Computed values

Crystal; System; Method; Remark; Result
RhCl(CO)2 adsorbed on Rh(111) precovered with 11.9 H per nm²; 1.01 nm² cell; rev-vdW-DF2; -; "minimum Rh-Rh bond length between adsorbate and surface 2.62 Å; shortest adsorbate-to-substrate C–Rh bond distance 2.01 Å; shortest adsorbate-to-substrate Cl–Rh bond distance 2.43 Å; maximum Rh-C bond length within the adsorbate 2.00 Å; maximum C-O bond length within the adsorbate 1.18 Å; internal Rh-Cl bond length of the adsorbate 2.36 Å"
Rh(CH3C(O)CC(CH3)O)(acac)2 adsorbed on Al/Rh-terminated RhAl(110); acac: acetylacetonate; rev-vdW-DF2; "the surface itself rearranges; close to its periodic image, so may depend on the cell's size"; "minimum Rh-Rh bond length between adsorbate and surface 2.63 Å; shortest adsorbate-to-substrate Rh–Al bond distance 2.99 Å; shortest adsorbate-to-substrate O–Al bond distance 1.87 Å; shortest adsorbate-to-substrate O–Rh bond distance 2.39 Å; shortest adsorbate-to-substrate C–Rh bond distance 2.11 Å; d_max(C-C) within the adsorbate 1.52 Å"